compound  symmetry  system  method  remark  result  observed
B2 NiMn  Pm-3m  -  PBE  -  net spin moment 2.15 μB per atom  -
Sc3Y2N5  Immm, orthorhombic  -  PBE  -  formation energy from the elements -1.78 eV/atom  -
SnNbS4  C2/m, monoclinic  -  PBE+D3(BJ)  -  average interlayer distance d 5.582 Å  -
MoTiC2  P-6m2  -  r²SCAN  -  atomic volume 11.9 Å³/atom  -
AlCuTi2  Cmmm, orthorhombic  neutral antisite Ti on the Al sublattice, 32-atom simulation cell, with respect to the elemental phases  revTPSS  doubtful: it includes the strain energy of another functional's geometry  E_f 1.17 eV  -
MgSiO3  C2/m  (100) surface, 12.3 Å film  LDA  -  ionization energy 8.20 eV  -
rutile GeO2  P42/mnm  (100) surface, 4.4 Å film  PBEsol+D3(BJ)  -  theoretical min. direct gap 2.779 eV  bulk GeO2 (rutile, P42/mnm): band gap = 4.6 eV
zirconium dioxide  -  (100)-cut slab, thickness of about 10 Å, with substitution of the outermost O by S  TPSS  -  CBM depth below vacuum 5.13 eV  -
C4Si  R-3m  (10-11) surface, 9.5 Å film  LDA  -  E_vac − EF 5.29 eV  -
ordered Sn0.3Si0.7  R3m, rhombohedral  Ga atom occupying a Sn lattice site (site 2 of 3), 1 out of 12  PBEsol  doubtful  substitution energy -0.20 eV  -
Sr2HfTiO6  I4/m  neutral Hf vacancy, 40-atom cell  PBE  -  net spin magnetisation per cell 4 μB; largest local magnetic moment (spin contribution) 0.343 μB  -
InScO3  C2/m  -  GLLB-SC  -  theoretical min. direct gap 5.525 eV  -
ordered In0.8Al0.2P0.8As0.2  Cm, monoclinic  -  PET-OMat-S+D3(BJ) (machine-learned potential)  -  bulk modulus B 66 GPa  -
rock salt magnesium sulfide(0 0 1) surface  -  7.8 Å thick film  AM05  -  ionization energy 5.37 eV  -
α-NaVO3  C2/c  (001) surface, 11.1 Å film  PBEsol  -  CBM depth below vacuum 3.87 eV  -
In2Cu3ScO6(0 1 0) surface  C2/m, monoclinic  4.9 Å thick film  PBEsol  -  CBM depth below vacuum 3.87 eV  -
thortveitite-type indium germanate(1 1 0) surface  -  5.2 Å thick film  PBEsol  -  theoretical min. direct gap 1.771 eV  bulk In2Ge2O7 (C2/m): band gap = 4.43 eV
IrCoW3Mo3  R3, rhombohedral  -  PET-OMat-S (machine-learned potential)  -  formation energy from the elements 0.03 eV/atom  -
cupric oxide  P42/mmc, tetragonal  neutral interstitial O, calculated in a cell of 32 atoms  r²SCAN  -  D(E) averaged from about 0.4 eV below to about 0.4 eV above EF 0.502 states/eV per atom  -
CrKP2S7  C2, monoclinic  neutral antisite P on the S sublattice (site 3 of 4), calculated in a cell of 33 atoms  PBE  -  net spin magnetisation per cell 8 μB; largest local magnetic moment (spin contribution) 2.601 μB  -
manganese sesquioxide  Ia-3, cubic  neutral missing Mn atom (site 1 of 2), calculated in a cell of 40 atoms  PBEsol+U  -  net spin magnetisation per cell 57 μB; largest local magnetic moment (spin contribution) 3.930 μB  -
Al5ScN6  C2/m, monoclinic  C atom occupying a N lattice site (site 2 of 2), 1 out of 18  r²SCAN  -  substitution energy 4.58 eV  -
NbTi2N3  P-1, triclinic  neutral missing Ti atom (site 1 of 2), calculated in a cell of 24 atoms  LDA  -  average nearest-neighbor outward relaxation at the defect site 0.065 Å; largest host-atom relaxation distance 0.108 Å  -
CuNa2O2(0 1 0) surface  Immm, orthorhombic  6.8 Å thick film  PBE  -  surface energy per unit area 0.61 J m-2  -